Computed values

Within PET-MAD-S 1.6 (machine-learned potential), MoN2 (P-6m2) (ε_biax = -1% in the (0001) plane) is found to have an elastic strain energy of 4.501 meV/atom and an average in-plane normal stress (+ tensile, − compressive) of -8.095 GPa.

BaZnBiBr (R-3m) was studied in PET-OMAD-S (machine-learned potential), where its volume per atom equals 33.1 Å3/atom.

Within PBEsol+SOC, Ba3Mn2S6 (I4/mmm) is found to have a magnetization M of 0.74 Bohr magnetons per atom.

RbGaC2O6 (R-3) was studied in hybrid DFT (HSE06), where its formation energy from the elements equals -1.70 eV per atom.

Within SevenNet-0 (machine-learned potential), TiPdIrAu (I-4m2) is found to have a bulk modulus of 201 GPa.

Within DFT (r2SCAN), Y6In2GaP3 (C2/m) (+1% (010) biaxial strain, out-of-plane dimension fixed) is found to have a computed energy gap of 0.00 eV.

NiPt2Fe (P4/mmm) was studied in PET-OMat-S (machine-learned potential) (remark: doubtful: the cell and its end members may not have kept one structure), where its ΔE_mix vs. Pm-3m Ni3Fe and Pm-3m Pt3Fe equals -45.82 meV/atom.

CsBrCl2 (R-3m) was studied in DFT (r2SCAN), where its Debye temperature ΘD from the average sound velocity equals 142.0 K.

Within DFT (r2SCAN), CuAuSn (I4/mmm) (ε_biax = +0.5% in the (001) plane) is found to have a minimum optical phonon frequency ω_min at the Γ point (imaginary modes negative) of 27.40 cm⁻¹.

Within DFT (r2SCAN), MoZn2Ga (P4/mmm) is found to have a basal-plane resistivity scaling figure of merit (ρ0λ) of 10.46 10⁻¹⁶ Ω m² and a c-axis resistivity scaling figure of merit (ρ0λ) of 20.76 10⁻¹⁶ Ω m².

Within DFT (PBEsol), CaCP2 (R-3m) is found to have a directional harmonic mean hole mass ⟨1/mh*⟩⁻¹ of 0.209 m_0, an elastic stiffness coefficient c11 of 35.87 GPa, an elastic stiffness coefficient c12 of 27.79 GPa, an elastic stiffness coefficient c13 of 29.42 GPa and an elastic stiffness coefficient c33 of 67.54 GPa.

Within DFT (r2SCAN), Ag3In2GaS6 (C2/m) is found to have a mean interatomic distance between gallium and its 6 nearest neighbouring atoms of 2.472 Å and a mean interatomic distance between indium and its 6 nearest neighbouring atoms of 2.616 Å.

Hg2Zn4S3Se3 (P3m1) (-2% uniaxial strain parallel to [0001]) was studied in DFT (PBEsol), where its minimum optical phonon frequency ω_min at the Γ point (imaginary modes negative) equals 20.08 cm⁻¹.

Within PET-MAD-S 1.6 (machine-learned potential), RaNiBr6 (R-3m) is found to have a bulk modulus of 22 GPa.

chalcopyrite BeSiAs2 (I-42d) was studied in GW (G0W0 from PBEsol), where its computed direct band gap equals 1.561 eV.

Within DFT (LDA), NbPt (P4/nmm) is found to have a density of electronic states g(E) within roughly 0.2 eV on either side of the Fermi level of 0.626 states/eV per atom and a mean magnitude of the group velocity on the Fermi surface of 4.909 10⁵ m/s.

half-Heusler ErPtBi (ε_biax = +1% in the (001) plane) was studied in DFT (r2SCAN), where its largest local magnetic moment (spin contribution) equals 2.836 μ_B, its elastic strain energy equals 2.195 meV/atom and its average in-plane normal stress (+ tensile, − compressive) equals 1.588 GPa.

Within DFT (r2SCAN), YN2 (C2/c) is found to have a volume per atom of 12.6 Å3/atom.

Within DFT (PBEsol), K6OPo2 (P-3m1) is found to have a computed direct band gap of 1.195 eV.

SrAg2GaIn (Imm2) was studied in BEEF-vdW, where its formation energy from the elements equals -0.28 eV per atom.

V9Ti2Re (Cmmm) was studied in DFT (r2SCAN), where its volume per atom equals 13.9 Å3/atom.

In2Al3AsBi4 (R3m) was studied in DFT (PBEsol), where its volume per atom equals 32.3 Å3/atom.

Within r²SCAN+D3(BJ), InAl2SeS2 (C2/m) is found to have a mean shortest distance from S to any other atom of 2.311 Å and a mean shortest distance from Se to any other atom of 2.395 Å.

Within DFT (PBEsol), Zn2Sn2SSe2Te (Pmm2) is found to have a formation energy from the elements of -0.32 eV per atom.

Within DFT (LDA), WSTe (R3m) is found to have a volume per atom of 20.2 Å3/atom.

Within hybrid DFT (HSE06), Ag2Cu5 (I4/mmm) is found to have a formation energy from the elements of 0.04 eV per atom.

ZnZr3 (P-6m2) was studied in HISS+SOC, where its minimum optical phonon frequency ω_min at the Γ point (imaginary modes negative) equals 59.76 cm⁻¹.

ZrNbMo (P3m1) was studied in WC, where its formation energy from the elements equals 0.01 eV per atom.

ZrFeIrIn (F-43m) (with the lattice vectors of TiFeIrIn) was studied in DFT (PBEsol) (remark: without LO-TO splitting), where its highest phonon wavenumber at q = 0 (without LO–TO splitting) equals 250 cm⁻¹.

Zr2VC3 (P-3m1) was studied in PBEsol+DMFT, where its largest persistent d-electron local moment in the paramagnet equals 0.192 μ_B, its maximum short-time (τ = 0) d-shell moment equals 1.734 μ_B and its mass enhancement factor equals 1.144.

Within DFT (r2SCAN), AgPb2Br5 (C2/c) (at 0.5 GPa) is found to have a minimum optical phonon frequency ω_min at the Γ point (imaginary modes negative) of 22.84 cm⁻¹, an average high-frequency dielectric constant of 5.538 and a mean long-wavelength refractive index of 2.353.

Sc4Te3 (R-3m) was studied in vdW-DF2, where its volume per atom equals 28.3 Å3/atom.